| Compound | Symmetry | System | Theory | Remark | Shortest bond length from Sr to its first coordination sphere [Å] | Longest Sr–neighbour distance in the first coordination sphere [Å] |
|---|---|---|---|---|---|---|
| Sr2TiRuO6 | I4/m, tetragonal | -0.5% biaxial strain parallel to (100) | DFT (PBE) | doubtful | 2.740 | 2.819 |
| ordered Ba0.5Sr0.5P2O6 | P2/m, monoclinic | - | DFT (PBEsol) | - | 2.538 | 2.556 |